Computed values

amorphous 2:1:1 indium-gallium-zinc oxide, In atom (bonded to 5 O at 2.01 to 2.27 Å), non-defective cell, melt-quench realization 5 by HSE06 on r2SCAN geometries (remark: such values missed their lab check, which had only other elements; a learned potential made the glass) -> ¹¹⁵In quadrupolar coupling constant C_Q -325 MHz
non-crystalline In-Zn oxide of metal composition In:Zn = 1:1, In atom (neighbours O at 2.11, 2.12, 2.14, 2.15 and 2.16 Å; nearest metal Zn at 3.19 Å; 2.42 Å from the defect) at interstitial H (charge +1; as a hydroxyl; nearest metals Zn at 2.2 Å, Zn at 2.3 Å, In at 2.4 Å, Zn at 2.8 Å and In at 2.9 Å) by DFT (r2SCAN) (remark: such values missed their lab check, which had only other elements; a learned potential made the glass) -> ¹¹⁵In quadrupolar coupling constant C_Q 225 MHz, EFG asymmetry parameter η 0.39
amorphous InGaZnO4 (cooled at 3 K/ps), In atom (with a share of the trapped electrons; neighbours O at 2.09, 2.18, 2.23 and 2.28 Å; nearest metal Zn at 2.81 Å; 1.86 Å from the defect) at an O vacancy (charge 0; the missing O was bonded to 2 In and 1 Zn; nearest metals Zn at 1.6 Å, In at 1.9 Å, In at 1.9 Å, Ga at 3.3 Å and Zn at 3.6 Å) by LAK on r2SCAN geometries (remark: such values missed their lab check, which had only other elements; a learned potential made the glass) -> ¹¹⁵In quadrupolar coupling constant C_Q 136 MHz, EFG asymmetry parameter η 0.89
amorphous 10:1:1 indium-gallium-zinc oxide, In atom (bonded to 5 O; 2.67 Å from the defect) at interstitial H (charge -1; as H on metal; nearest metals In at 1.8 Å, In at 2.7 Å, In at 2.7 Å, In at 3.1 Å and In at 3.1 Å) by DFT (r2SCAN) (remark: such values missed their lab check, which had only other elements; a learned potential made the glass; usually not the lowest form at this charge) -> ¹¹⁵In quadrupolar coupling constant C_Q 222 MHz, EFG asymmetry parameter η 0.68
amorphous 2:2:1 indium-gallium-zinc oxide, In atom (bonded to 6 O; 2.73 Å from the defect) at interstitial H (charge +1; as a hydroxyl; nearest metals In at 2.3 Å, Ga at 2.6 Å, In at 2.6 Å, In at 2.7 Å and Ga at 2.9 Å) by LAK on r2SCAN geometries (remark: such values missed their lab check, which had only other elements; a learned potential made the glass; the sign means little, as η is near 1) -> ¹¹⁵In quadrupolar coupling constant C_Q 198 MHz
amorphous 4:2:3 indium-gallium-zinc oxide, In atom (bonded to 4 O; 3.99 Å from the defect) at an O vacancy holding one H (charge -1; as H on metal; the missing O was bonded to 2 In and 1 Ga; nearest metals In at 1.9 Å, In at 2.1 Å, Ga at 2.9 Å, In at 3.1 Å and Ga at 3.2 Å) by DFT (r2SCAN) (remark: such values missed their lab check, which had only other elements; a learned potential made the glass; it may ionize in a larger cell; metals trap two of the electrons, and in HSE06 such forms are almost never as stable as charge +1; includes a lasting rearrangement of the glass) -> ¹¹⁵In quadrupolar coupling constant C_Q 367 MHz, EFG asymmetry parameter η 0.48
amorphous 1:1:2 indium-gallium-zinc oxide, In atom (bonded to 5 O; 2.64 Å from the defect) at interstitial H (charge -1; as a hydroxyl; nearest metals In at 2.5 Å, In at 2.6 Å, In at 2.8 Å, Zn at 2.8 Å and Ga at 3.0 Å) by HSE06 on r2SCAN geometries (remark: such values missed their lab check, which had only other elements; a learned potential made the glass; metals trap two of the electrons, and in HSE06 such forms are almost never as stable as charge +1; includes a lasting rearrangement of the glass) -> ¹¹⁵In quadrupolar coupling constant C_Q -134 MHz
amorphous In-Ga-Zn oxide (In:Ga:Zn = 1:1:4), In atom (bonded to 4 O and 1 H; to 5 O without the defect; 1.83 Å from the defect) at interstitial H (charge -1; as H on metal; nearest metals Zn at 1.7 Å, In at 1.8 Å, Zn at 2.6 Å, Ga at 3.2 Å and Zn at 3.2 Å) by LAK on r2SCAN geometries (remark: such values missed their lab check, which had only other elements; a learned potential made the glass; usually not the lowest form at this charge) -> ¹¹⁵In quadrupolar coupling constant C_Q -363 MHz
a-In₂O₃, In atom (bonded to 5 O; 2.82 Å from the defect) at an O vacancy holding one H (charge -1; as H on metal; the missing O was bonded to 3 In; nearest metals In at 1.4 Å, In at 1.9 Å, In at 2.3 Å, In at 3.1 Å and In at 3.8 Å) by LAK on r2SCAN geometries (remark: such values missed their lab check, which had only other elements; a learned potential made the glass; metals trap two of the electrons, and in HSE06 such forms are almost never as stable as charge +1) -> ¹¹⁵In quadrupolar coupling constant C_Q 255 MHz
amorphous In-Ga oxide (In:Ga = 3:1), In atom (bonded to 6 O; 3.98 Å from the defect) at an O vacancy (charge 0; the missing O was bonded to 3 In and 1 Ga; nearest metals In at 1.9 Å, In at 2.2 Å, In at 2.5 Å, Ga at 3.1 Å and Ga at 3.5 Å) by LAK on r2SCAN geometries (remark: such values missed their lab check, which had only other elements; a learned potential made the glass; it may ionize in a larger cell; includes a lasting rearrangement of the glass; the sign means little, as η is near 1) -> ¹¹⁵In quadrupolar coupling constant C_Q 175 MHz
amorphous 3:1:2 indium-gallium-zinc oxide, In atom (bonded to 6 O; 3.56 Å from the defect) at an O vacancy (charge +2; the missing O was bonded to 3 In and 1 Ga; nearest metals Ga at 2.2 Å, In at 2.3 Å, In at 2.4 Å, In at 2.5 Å and Zn at 3.2 Å) by LAK on r2SCAN geometries (remark: such values missed their lab check, which had only other elements; a learned potential made the glass) -> ¹¹⁵In quadrupolar coupling constant C_Q 190 MHz
amorphous 4:1:1 indium-gallium-zinc oxide, In atom (bonded to 6 O; 3.98 Å from the defect) at an O vacancy (charge +2; the missing O was bonded to 3 In and 1 Zn; nearest metals In at 2.3 Å, In at 2.4 Å, In at 2.4 Å, Zn at 2.7 Å and Ga at 3.6 Å) by LAK on r2SCAN geometries (remark: such values missed their lab check, which had only other elements; a learned potential made the glass; includes a lasting rearrangement of the glass) -> ¹¹⁵In quadrupolar coupling constant C_Q -213 MHz
non-crystalline In-Ga oxide of metal composition In:Ga = 1:2, In atom (with a share of the trapped electrons; neighbours O at 2.11, 2.17, 2.19, 2.24 and 2.27 Å; nearest metal In at 2.75 Å; 6.0 Å from the defect) at an O vacancy holding one H (charge -1; as H on metal; the missing O was bonded to 4 Ga; nearest metals Ga at 1.7 Å, Ga at 2.0 Å, Ga at 2.2 Å, Ga at 2.2 Å and Ga at 3.3 Å) by LAK on r2SCAN geometries (remark: such values missed their lab check, which had only other elements; a learned potential made the glass; it may ionize in a larger cell; metals trap two of the electrons, and in HSE06 such forms are almost never as stable as charge +1) -> ¹¹⁵In quadrupolar coupling constant C_Q 183 MHz, EFG asymmetry parameter η 0.31
non-crystalline In-Ga oxide of metal composition In:Ga = 2:1, In atom (with a share of the trapped electrons; neighbours O at 2.14, 2.18, 2.32, 2.33 and 2.36 Å; nearest metal Ga at 2.64 Å; 5.54 Å from the defect) at an O vacancy holding one H (charge -1; as H on metal; the missing O was bonded to 2 In and 1 Ga; nearest metals In at 1.8 Å, In at 2.2 Å, Ga at 2.9 Å, Ga at 3.2 Å and Ga at 3.2 Å) by DFT (r2SCAN) (remark: such values missed their lab check, which had only other elements; a learned potential made the glass; it may ionize in a larger cell; metals trap two of the electrons, and in HSE06 such forms are almost never as stable as charge +1) -> ¹¹⁵In quadrupolar coupling constant C_Q -314 MHz, EFG asymmetry parameter η 0.35
amorphous 2:3:1 indium-gallium-zinc oxide, In atom (bonded to 6 O; 3.87 Å from the defect) at interstitial H (charge -1; as H on metal; nearest metals Ga at 1.8 Å, In at 2.0 Å, Ga at 2.8 Å, Ga at 3.0 Å and Ga at 3.2 Å) by HSE06 on r2SCAN geometries (remark: such values missed their lab check, which had only other elements; a learned potential made the glass; usually not the lowest form at this charge) -> ¹¹⁵In quadrupolar coupling constant C_Q 219 MHz
amorphous In-Ga-Zn oxide (In:Ga:Zn = 1:2:1), In atom (bonded to 6 O at 2.04 to 2.38 Å), defect-free, quenched sample 3 by HSE06 on r2SCAN geometries (remark: such values missed their lab check, which had only other elements; a learned potential made the glass) -> ¹¹⁵In quadrupolar coupling constant C_Q -354 MHz
amorphous 5:1:6 indium-gallium-zinc oxide, In atom (bonded to 5 O; 2.67 Å from the defect) at interstitial H (charge -1; as a hydroxyl; nearest metals In at 2.6 Å, In at 2.7 Å, In at 2.7 Å, Zn at 2.8 Å and Ga at 2.9 Å) by DFT (r2SCAN) (remark: such values missed their lab check, which had only other elements; a learned potential made the glass; metals trap two of the electrons, and in HSE06 such forms are almost never as stable as charge +1; includes a lasting rearrangement of the glass) -> ¹¹⁵In quadrupolar coupling constant C_Q -190 MHz, EFG asymmetry parameter η 0.64
amorphous In-Ga-Zn oxide (In:Ga:Zn = 5:1:3), In atom (bonded to 6 O at 2.16 to 2.40 Å), defect-free, quenched sample 1 by HSE06 on r2SCAN geometries (remark: such values missed their lab check, which had only other elements; a learned potential made the glass) -> ¹¹⁵In quadrupolar coupling constant C_Q 167 MHz
non-crystalline In-Zn oxide of metal composition In:Zn = 5:1, In atom (bonded to 6 O; to 5 O without the defect; 3.02 Å from the defect) at an O vacancy (charge +2; the missing O was bonded to 2 In and 1 Zn; nearest metals In at 1.9 Å, Zn at 2.0 Å, In at 2.2 Å, In at 3.0 Å and In at 3.2 Å) by HSE06 on r2SCAN geometries (remark: such values missed their lab check, which had only other elements; a learned potential made the glass; the structure isn't a minimum in HSE06; the sign means little, as η is near 1) -> ¹¹⁵In quadrupolar coupling constant C_Q -225 MHz
non-crystalline In-Ga oxide of metal composition In:Ga = 1:5, In atom (bonded to 6 O; 3.90 Å from the defect) at an O vacancy (charge +2; the missing O was bonded to 3 Ga; nearest metals Ga at 2.0 Å, Ga at 2.2 Å, Ga at 2.3 Å, Ga at 3.2 Å and Ga at 3.9 Å) by DFT (r2SCAN) (remark: such values missed their lab check, which had only other elements; a learned potential made the glass) -> ¹¹⁵In quadrupolar coupling constant C_Q 159 MHz, EFG asymmetry parameter η 0.89
amorphous In-Ga-Zn oxide (In:Ga:Zn = 1:3:2), In atom (bonded to 5 O; 2.98 Å from the defect) at interstitial H (charge +1; as a hydroxyl; nearest metals Ga at 2.4 Å, Zn at 2.5 Å, Ga at 2.9 Å, In at 3.0 Å and In at 3.0 Å) by HSE06 on r2SCAN geometries (remark: such values missed their lab check, which had only other elements; a learned potential made the glass) -> ¹¹⁵In quadrupolar coupling constant C_Q 239 MHz
amorphous 3:2:1 indium-gallium-zinc oxide, In atom (bonded to 6 O; 2.84 Å from the defect) at interstitial H (charge -1; as a hydroxyl; nearest metals Ga at 2.3 Å, Zn at 2.5 Å, Ga at 2.6 Å, In at 2.8 Å and In at 2.8 Å) by LAK on r2SCAN geometries (remark: such values missed their lab check, which had only other elements; a learned potential made the glass; metals trap two of the electrons, and in HSE06 such forms are almost never as stable as charge +1; includes a lasting rearrangement of the glass) -> ¹¹⁵In quadrupolar coupling constant C_Q 255 MHz
non-crystalline In-Ga oxide of metal composition In:Ga = 1:1, In atom (bonded to 6 O; to 7 O without the defect; 2.73 Å from the defect) at interstitial H (charge +1; as a hydroxyl; nearest metals Ga at 2.5 Å, Ga at 2.7 Å, In at 2.7 Å, In at 2.7 Å and Ga at 2.8 Å) by LAK on r2SCAN geometries (remark: such values missed their lab check, which had only other elements; a learned potential made the glass) -> ¹¹⁵In quadrupolar coupling constant C_Q -180 MHz
non-crystalline In-Zn oxide of metal composition In:Zn = 1:2, In atom (bonded to 6 O; 3.70 Å from the defect) at interstitial H (charge -1; as H on metal; nearest metals Zn at 1.6 Å, In at 2.0 Å, Zn at 2.3 Å, Zn at 2.8 Å and In at 3.3 Å) by DFT (r2SCAN) (remark: such values missed their lab check, which had only other elements; a learned potential made the glass; usually not the lowest form at this charge) -> ¹¹⁵In quadrupolar coupling constant C_Q -221 MHz, EFG asymmetry parameter η 0.60
amorphous 2:1:2 indium-gallium-zinc oxide, In atom (bonded to 6 O; 3.04 Å from the defect) at interstitial H (charge -1; as a hydroxyl; nearest metals Zn at 2.4 Å, Zn at 2.4 Å, Zn at 2.6 Å, In at 2.9 Å and In at 3.0 Å) by LAK on r2SCAN geometries (remark: such values missed their lab check, which had only other elements; a learned potential made the glass; it may ionize in a larger cell; metals trap two of the electrons, and in HSE06 such forms are almost never as stable as charge +1; includes a lasting rearrangement of the glass) -> ¹¹⁵In quadrupolar coupling constant C_Q 214 MHz
amorphous 3:1:1 indium-gallium-zinc oxide, In atom (neighbours O at 2.14, 2.18, 2.24, 2.27 and 2.36 Å; H at 1.80 Å; nearest metal Ga at 3.04 Å; 1.8 Å from the defect) at an O vacancy holding one H (charge -1; as H on metal; the missing O was bonded to 3 In; nearest metals In at 1.8 Å, In at 1.9 Å, In at 2.1 Å, Ga at 3.5 Å and In at 3.7 Å) by HSE06 on r2SCAN geometries (remark: such values missed their lab check, which had only other elements; a learned potential made the glass; it may ionize in a larger cell; metals trap two of the electrons, and in HSE06 such forms are almost never as stable as charge +1) -> ¹¹⁵In quadrupolar coupling constant C_Q -298 MHz, EFG asymmetry parameter η 0.87
amorphous In-Ga-Zn oxide (In:Ga:Zn = 2:1:3), In atom (bonded to 6 O; 3.51 Å from the defect) at an O vacancy holding one H (charge +1; as H on metal; the missing O was bonded to 1 In and 2 Zn; nearest metals Zn at 2.0 Å, Zn at 2.2 Å, In at 2.5 Å, Zn at 3.0 Å and In at 3.1 Å) by HSE06 on r2SCAN geometries (remark: such values missed their lab check, which had only other elements; a learned potential made the glass) -> ¹¹⁵In quadrupolar coupling constant C_Q 222 MHz